Simulation summary

| formula | case | theory | remark | result |
|---|---|---|---|---|
| hydroxyl-terminated beta-Ga2O3(010) with 5.8 terminal and 5.8 bridged OH per nm² | band of the O-H stretch of hydrogen-bonded OH bonded to two Ga (the highest in wavenumber of 4 such; 2 modes per cell), A_cell = 1.4 nm² | r2SCAN+rVV10 | noisy force constants | k∥ (Cartesian, interatomic, along the bond) 42.6 eV/Å² |
| a-Al2O3 with an OH site density of 7.2 sites/nm² | bis(ethylbenzene)molybdenum adsorbed on a full inhibitor layer of acetylacetone (enol) (bound by Hacac + OH* → C5H7O2* + H2O; 3.6 per nm²), slab cell with a surface area of 1.11 nm² | rev-vdW-DF2//r2SCAN+rVV10 | not checked against measurements; crowded by its periodic images; one patch of a glass that a learned potential made; the slab has a lower form | energy change on adsorption of the intact molecule (negative if bound) -0.77 eV |
| BCl3 adsorbed on H-terminated Si(110), with one H on each top Si atom | molecularly adsorbed at 0.80 per nm² | ωB97M-V//r2SCAN+rVV10 | not checked against measurements | adsorption energy, defined as E(adsorbate/surface) − E(surface) − E(free adsorbate) -0.34 eV |
| P2O5-SiO2 glass with an atomic ratio Si:P of 8:1 (model composition Si32P4O74) | reaction P-O + H2O → P-OH + H-O of one molecule with one P-O bond, at one 1.56 Å bond picked for a low transition state, with the attacked P bonded to 4 O, and the leaving O to 1 P and 1 Si at an angle of 153° to the bond, at the transition state | r2SCAN+rVV10 | the glass is a bond-switching model; other bonds change too; the highest of 2 saddles; the H passes by way of another atom; a higher saddle may lie on the way | net charge on the attacked P by Bader partitioning 3.77 e; Bader charge on the leaving O atom -1.54 e; net Bader charge on the reacting molecule's O -1.44 e; partial charge (Bader) on the transferred H 0.67 e |